DFT results

## isolated Ti adatom on W(110) under 3% biaxial tensile strain
r2SCAN+rVV10 results
closest W separation at the energetically most favourable adsorption site: 2.56 Å
height h at the preferred adsorption site, above the top atom of the clean surface: 1.95 Å
Bader partial charge at the energetically preferred site: 0.81 e
abs(μ_spin) on the adatom (Hirshfeld, lowest site): 1.20 μ_B